Calculated properties

According to rev-vdW-DF2, the elementary step SiICH2CHCH2* → CH2CHCH2* + SiI* on NiSi(111) with mixed Ni/Si termination has a C-Si distance in the transition state (breaking bond) of 2.51 Å, a magnitude of the transition state's imaginary frequency (rigid slab) of 161 cm-1, a net Bader charge on the adsorbate in the transition state of -0.54 e and a zero-point correction to the forward barrier of -0.04 eV. According to rev-vdW-DF2, the elementary step SiF2CH3* → CH3* + SiF2* on Si-terminated IrSi(011) (b < a < c setting) has a C-Si distance in the transition state (breaking bond) of 2.17 Å, a magnitude of the transition state's imaginary frequency (rigid slab) of 97 cm-1, a net Bader charge on the adsorbate in the transition state of 0.17 e and a zero-point correction to the forward barrier of -0.03 eV.